tetragonal EuTa2O6 [P4/mmm, #123] | DFT (r2SCAN) | europium 5d occupation number per atom: 0.8 | europium 5d band centre (filled states only, Fermi level at zero): -5.83 eV | europium 4f occupation number per atom: 6.7 | europium 4f band centre (filled states only, Fermi level at zero): -0.11 eV | tantalum 5d occupation number per atom: 2.3 | tantalum 5d band centre (filled states only, Fermi level at zero): -6.95 eV
orthorhombic Mg6Rh5Ga [Immm, #71] | DFT (r2SCAN) | rhodium 4d occupation number per atom: 8.9 | rhodium 4d band centre (filled states only, Fermi level at zero): -1.98 eV | gallium 4s occupation number per atom: 1.5 | gallium 4s band centre (filled states only, Fermi level at zero): -6.84 eV | gallium 4p occupation number per atom: 2.9 | gallium 4p band centre (filled states only, Fermi level at zero): -3.10 eV
InSnVF6 [P1] | r2SCAN+U+rVV10 | tin 5p occupation number per atom: 0.8 | barycentre of the filled part of the Sn 5p band referenced to the valence band edge Ev: -4.49 eV | vanadium 3d occupation number per atom: 2.9 | barycentre of the filled part of the V 3d band referenced to the valence band edge Ev: -2.48 eV | fluorine 2p occupation number per atom: 5.6 | barycentre of the filled part of the F 2p band referenced to the valence band edge Ev: -4.99 eV
triclinic C8H10Cd2N4O10S [P-1, #2] | r2SCAN+rVV10 | cadmium 4d occupation number per atom: 10 | barycentre of the filled part of the Cd 4d band referenced to the valence band edge Ev: -5.99 eV | carbon 2p occupation number per atom: 2.4 | barycentre of the filled part of the C 2p band referenced to the valence band edge Ev: -5.10 eV | oxygen 2p occupation number per atom: 4.9 | barycentre of the filled part of the O 2p band referenced to the valence band edge Ev: -3.26 eV
Ba2YAlTe5 [Cmc21] | r2SCAN+rVV10 | barium 5p occupation number per atom: 6.0 | barycentre of the filled part of the Ba 5p band referenced to the valence band edge Ev: -12.93 eV | yttrium 4d occupation number per atom: 1.8 | aluminum 3p occupation number per atom: 1.9 | tellurium 5s occupation number per atom: 1.8 | barycentre of the filled part of the Te 5s band referenced to the valence band edge Ev: -10.23 eV
NbRh5Ge [P4/mmm] | DFT (r2SCAN) | niobium 4d occupation number per atom: 4.0 | niobium 4d band centre (filled states only, Fermi level at zero): -2.99 eV | rhodium 4d occupation number per atom: 8.2 | rhodium 4d band centre (filled states only, Fermi level at zero): -2.69 eV | germanium 4s occupation number per atom: 1.3 | germanium 4s band centre (filled states only, Fermi level at zero): -9.57 eV
KCuPO4 [Cmce] | r2SCAN+U | oxygen 2p occupation number per atom: 5.1 | barycentre of the filled part of the O 2p band referenced to the valence band edge Ev: -2.89 eV
tetragonal YRh2Ge2 [P4/nmm, #129] | DFT (r2SCAN) | germanium 4p occupation number per atom: 2.8 | germanium 4p band centre (filled states only, Fermi level at zero): -3.72 eV
cubic YSc6S8 [Fm-3m, #225] | DFT (r2SCAN) | yttrium 4d occupation number per atom: 2.1 | scandium 3d occupation number per atom: 1.9 | sulfur 3p occupation number per atom: 4.8 | sulfur 3p band centre (filled states only, Fermi level at zero): -5.06 eV
monoclinic C10H6Br6HgN2 [C2/m, #12] | r2SCAN+rVV10 | hydrogen 1s occupation number per atom: 0.7 | barycentre of the filled part of the H 1s band referenced to the valence band edge Ev: -6.43 eV | bromine 4p occupation number per atom: 5.2 | barycentre of the filled part of the Br 4p band referenced to the valence band edge Ev: -2.16 eV
NiRh2InC [P4/mmm] | DFT (r2SCAN) | indium 5p occupation number per atom: 2.1 | indium 5p band centre (filled states only, Fermi level at zero): -4.14 eV | carbon 2p occupation number per atom: 3.2 | carbon 2p band centre (filled states only, Fermi level at zero): -6.04 eV
orthorhombic Zr2CoGe [Pmn21, #31] | DFT (r2SCAN) | germanium 4p occupation number per atom: 3.2 | germanium 4p band centre (filled states only, Fermi level at zero): -3.03 eV
triclinic Na5Ca2Fe3(PO4)6 [P1, #1] | r2SCAN+U | iron 3d occupation number per atom: 5.6 | barycentre of the filled part of the Fe 3d band referenced to the valence band edge Ev: -5.80 eV | phosphorus 3p occupation number per atom: 1.0 | barycentre of the filled part of the P 3p band referenced to the valence band edge Ev: -4.83 eV | oxygen 2p occupation number per atom: 5.1 | barycentre of the filled part of the O 2p band referenced to the valence band edge Ev: -2.61 eV
monoclinic YAM [P21/c, #14] | DFT (r2SCAN) | yttrium 4d occupation number per atom: 1.1 | barycentre of the filled part of the Y 4d band referenced to the valence band edge Ev: -2.04 eV | aluminum 3p occupation number per atom: 0.7 | barycentre of the filled part of the Al 3p band referenced to the valence band edge Ev: -2.72 eV | oxygen 2p occupation number per atom: 5.0 | barycentre of the filled part of the O 2p band referenced to the valence band edge Ev: -1.58 eV
monoclinic NaLa2InSe4 [P2/m, #10] | r2SCAN+rVV10 | lanthanum 5d occupation number per atom: 1.7 | lanthanum 4f occupation number per atom: 0.2 | barycentre of the filled part of the La 4f band referenced to the valence band edge Ev: -2.32 eV | indium 5s occupation number per atom: 1.9 | barycentre of the filled part of the In 5s band referenced to the valence band edge Ev: -3.20 eV | indium 5p occupation number per atom: 1.0
cubic NiGaGe [F-43m, #216] | DFT (r2SCAN) | germanium 4s occupation number per atom: 1.3 | germanium 4s band centre (filled states only, Fermi level at zero): -8.94 eV | germanium 4p occupation number per atom: 2.8 | germanium 4p band centre (filled states only, Fermi level at zero): -3.95 eV